Computed values

Crystal, Symmetry, Case, Method, Remark, Voronoi spin population of the atom [electrons]
diamond cubic Si, Fd-3m, "Nb on Si's site, charge 0, spin 1/2, about D2d symmetry, nucleus: Si with 4 Si at 2.35 to 2.36 Å, 7.7 Å from the atom with the most spin, mean of 8 alike", PBEsol on HSE06 geometries, -, 0.001
3C-SiC, -, "silicon–carbon divacancy (V_Si–V_C), 3C polytype, charge +1, spin 3/2, about C3v symmetry, nucleus: Si with 3 C at 1.86 to 1.87 Å, 3.78 Å from the atom with the most spin, mean of 3 alike", PBEsol on HSE06 geometries, a state with opposed spins is lower; not HSE06's ground state, 0.018